Computed values

Compound & Space group & Functional & Remark & Formation energy referenced to the R3m phases of KNbO$_{3}$ and NaNbO$_{3}$ [meV per atom] \\
\hline
KNN & R3m & r2SCAN+D3(BJ)-ATM & doubtful: the cell and its end members may not have kept one structure & 3.016 \\